OsScPb₂O₆ (R3, rhombohedral) | HSE | computed E_gap: 2.43 eV
RuSr₂O₅ (Pnma, orthorhombic) | r²SCAN | ρ: 5.57 g cm⁻³ | ΔE vs. competing phases: 14 meV per atom | cohesive energy per atom: 5.17 eV per atom
Mo₂TaC₂ (P3̄m1, trigonal) | r²SCAN | average volume per atom: 11.9 Å3/atom
MnTi₆Ge (Pm3̄, cubic) | r²SCAN | average volume per atom: 16.2 Å3/atom
ZnCuO₂ (C2/m, monoclinic) | r²SCAN | modulus of rigidity (G): 56 GPa | modulus of elasticity in tension: 151 GPa
MnZn₃PrN₄ (P4̄2m, tetragonal) | r²SCAN | ΔH_f: -0.30 eV per atom
NiBe₄O₅ (Pmn2₁, orthorhombic) | r²SCAN | average volume per atom: 7.3 Å3/atom
CoSe2 (Pbca) | r²SCAN | bulk modulus: 96 GPa
LaSc2N3 (P-3m1) | r²SCAN | magnetization M: 0.00 Bohr magnetons per atom
SrGaS3 (P-1) | r²SCAN | computed smallest direct gap: 2.82 eV
V₃LiOF₁₁ (P2₁, monoclinic) | r2SCAN+U+rVV10 | bulk modulus: 32 GPa
AlNi₂Fe₆ (R3̄, rhombohedral) | r²SCAN | average volume per atom: 11.6 Å3/atom
Sr₅O₄ (I4/m, tetragonal) | r²SCAN | ρ: 4.60 g cm⁻³ | ΔE vs. competing phases: 94 meV per atom | cohesive energy per atom: 4.81 eV per atom
NiRbO₂ (P1̄, triclinic) | r²SCAN | magnetization M: 0.00 Bohr magnetons per atom
FeF₄ (Fdd2, orthorhombic) | a study of an altermagnet's splitting in HSE06 (with r2SCAN+U's k-mesh correction) (remark: from a coarse k-mesh) | average altermagnetic splitting ⟨ΔE⟩ from HSE06: 0.058 eV
AlN (Pa3̄, cubic) | r²SCAN | magnetization M: 0.00 Bohr magnetons per atom
MnZnO₂ (Pca2₁, orthorhombic) | r2SCAN+U | modulus of rigidity (G): 32.1 GPa | modulus of elasticity in tension: 89.3 GPa
ZrTa5C2 (P21/m), no spin | r²SCAN | ρ: 13.78 g cm⁻³ | cohesive energy per atom: 8.05 eV per atom | density of states at the Fermi level: 0.512 per eV per atom
C16H8N4Se (P21) | HSE | computed smallest direct gap: 0.82 eV
Li₂GeIrO₆ (P2/c, monoclinic) | HSE | computed smallest direct gap: 1.72 eV
OsSbSe (Pbca) | r2SCAN+rVV10 | ρ: 11.02 g cm⁻³ | ΔE vs. competing phases: 30 meV per atom | cohesive energy per atom: 4.91 eV per atom; vs lab value: OsSbSe (arsenopyrite type, P21/c): density 10.89 g/cm³ (298 K, X-ray density)
As₂TeSeS (P2₁/m, monoclinic), (201) slab | r2SCAN+rVV10 | specific surface energy: 0.19 J/m2
Mg₃O₅Se (P2₁/c, monoclinic) | r2SCAN+rVV10 | average volume per atom: 10.6 Å3/atom
AlV₅Ti₂ (P4/mmm, tetragonal) | GGA-PBEsol | ρ: 5.52 g cm⁻³ | ΔE vs. competing phases: 142 meV per atom | density of states at the Fermi level: 1.21 per eV per atom